First-principles data

Within DFT (PBEsol), ZrThO4 in C2/c (compare: mixture) is found to have a PBEsol equilibrium volume of 13.34 A^3/atom and a formation energy calculated with the PBEsol functional of -3.689 eV per atom. Ta2CN in R-3m (compare: mixture) was studied in DFT (PBEsol), where its PBEsol equilibrium volume equals 10.80 A^3/atom and its formation energy calculated with the PBEsol functional equals -0.911 eV per atom.